Calculated properties

Calculations on an O atom (bonded to 1 In and 2 Ga; 3.60 Å from the defect) at interstitial H (charge -1; as a hydroxyl; nearest metals Ga at 2.4 Å, Zn at 2.5 Å, Zn at 2.5 Å, Zn at 2.9 Å and Ga at 3.1 Å) in amorphous InGaZnO₄ with a low mass density of 5.53 g cm⁻³ with HSE06 on r²SCAN geometries (remark: such values missed their lab check; a learned potential made the glass; it may ionize in a larger cell; metals trap two of the electrons, and in HSE06 such forms are almost never as stable as charge +1; includes a lasting rearrangement of the glass) yield a ¹⁷O NMR quadrupolar coupling parameter C_Q of 5.27 MHz.